amorphous Si<sub>3</sub>N<sub>4</sub> surface with 4.3 NH<sub>2</sub> nm⁻² and 4.3 NH nm⁻², reaction Mo(CO)6 → MoC6O6(NH2)* (in which the surface's Si-N bond parts, with what it took from the surface in brackets) at a full inhibitor layer of trichloro(propyl)silane (bound by Si(nPr)Cl3 + H* → SiC3H7Cl2* + HCl; 2.6 per nm²), less one molecule per cell,, 1.16 nm² cell, gas at 10 Pa
functional: transition-state theory on r²SCAN+rVV10
remark: not checked against measurements; from a constrained structure, not a true saddle; its edge-sharing tetrahedra may be unusually reactive; one patch of a glass that a learned potential made; the slab has a lower form; with estimated vibrations
log₁₀ of the Arrhenius prefactor for the surface reaction starting from the adsorbed state, in s⁻¹, at 250 °C: 12.2
common logarithm of the forward reaction rate coefficient (per second, from the adsorbed state) at 250 °C: -7.8

bare W(110) surface, reaction [C4H10O3P]H* + HfCl4 → [C4H10O3P]HfCl3* + HCl at a full inhibitor layer of butylphosphonic acid (bound by BuPO3H2 → PC4H10O3* + ½ H2; 5.4 per nm²), 1.48 nm² cell, gas at 10 Pa
functional: transition-state theory on r²SCAN+rVV10
remark: not checked against measurements; from a constrained structure, not a true saddle; with estimated vibrations
log₁₀ of the Arrhenius prefactor for the surface reaction starting from the adsorbed state, in s⁻¹, at 250 °C: 11.8
common logarithm of the forward reaction rate coefficient (per second, from the adsorbed state) at 250 °C: -17.8

bare Ru(0001), reaction triazole → C2H3N3* (with its ring open; triazole = 1,2,4-triazole), 1.01 nm² cell, gas at 10 Pa
functional: transition-state theory on r²SCAN+rVV10
remark: this method missed its lab check on sticking probabilities; with estimated vibrations
log₁₀ of the Arrhenius prefactor for the surface reaction starting from the adsorbed state, in s⁻¹, at 250 °C: 13.4
common logarithm of the forward reaction rate coefficient (per second, from the adsorbed state) at 250 °C: 8.6

amorphous SiO2 with 4.1 OH per nm², reaction [C4H10O2Si]H* + Hf(NMe2)4 → [C4H10O2Si]Hf(NMe2)3* + HNMe2 (Hf(NMe2)4 = tetrakis(dimethylamido)hafnium) at a full inhibitor layer of butyltrihydroxysilane (bound by Si(nBu)(OH)3 + H* → SiC4H11O2* + H2O; 2.8 per nm²), less one molecule per cell,, 1.45 nm² cell, gas at 10 Pa
functional: transition-state theory on r²SCAN+rVV10
remark: not checked against measurements; from a constrained structure, not a true saddle; one patch of a glass that a learned potential made; the slab has a lower form; with estimated vibrations
log₁₀ of the Arrhenius prefactor for the surface reaction starting from the adsorbed state, in s⁻¹, at 250 °C: 13.1
common logarithm of the forward reaction rate coefficient (per second, from the adsorbed state) at 250 °C: 12.6